Computed values

Calculations on trigonal Dy2GeI2 (P-3m1) with r2SCAN+rVV10 yield a cell volume per atom of 32.2 Å³/atom.